According to r2SCAN meta-GGA, Sr2LaPt (space group P4/nmm, tetragonal) (species: H2 O2) has an energy given off on taking up H2 of 2.03 eV per molecule, a mass that the first step takes up as H2 of 0.04 %, an energy given off on taking up O2 of 12.02 eV per molecule and a mass that the first step takes up as O2 of 0.6 %. At the r2SCAN meta-GGA level, Lu2PtSi2 (space group C2/m, monoclinic) (species: H2) shows an energy given off on taking up H2 of 0.99 eV per molecule and a mass that the first step takes up as H2 of 0.11 %.